First-principles data

According to rev-vdW-DF2, K2NaI2Br (space group Immm) (remark: doubtful: it includes the strain energy of another functional's geometry) has an E$_{mix}$ (ref. K$_{2}$NaI$_{3}$ and K$_{2}$NaBr$_{3}$, both Immm) of 7.706 meV per atom.
At the DFT-r2SCAN level, MgYRh$_{4}$ (space group F$\bar{4}$3m) shows a ρ(300 K) of 30.2 μΩ·cm.
According to r²SCAN+D3(BJ), Ba$_{2}$CaH$_{6}$ (space group Fm$\bar{3}$m) has an E$_{f}$ of -0.49 eV atom⁻¹.
According to DFT-r2SCAN, Ba2SrCaS4 (space group P2/m) (remark: doubtful) has an electron band mass of 0.45 m0.
According to DFT-PBEsol, Ag$_{2}$MnZrSe$_{4}$ (space group Fmm2) has an electron band mass of 1.04 m0.
According to DFT-HSE06, BaPdO$_{3}$ (space group P6$_{3}$mc) (under uniaxial strain of -1.2% in the [11$\bar{2}$0] direction) has a calculated minimum vertical band gap of 3.526 eV.
At the DFT-PBEsol level, LaNiSn2Ge (space group I4mm) (remark: without LO-TO splitting) shows an ω$_{max}$(Γ) of 265 1/cm.
According to PET-MAD-S 1.6 (machine-learned potential), ordered WSi$_{0.5}$Ge$_{1.5}$ (space group Amm2) has a K$_{0}$ of 182 GPa.